α-cristobalite SiO2(101) with 4.9 single silanols per nm², reaction O-SiMe2(OMe)* + O3 → O-SiMe(OMe)(OOOMe)* (oxidant's insertion; following O-H* + SiMe2(OMe)2 → O-SiMe2(OMe)* + MeOH; the grafted Si is bonded to one O of the surface), 1.63 nm² cell
functional: r²SCAN+rVV10
Si-O internuclear distance across the new bond in the optimized product structure: 1.68 angstrom
C-O internuclear distance across the new bond in the optimized product structure: 1.43 angstrom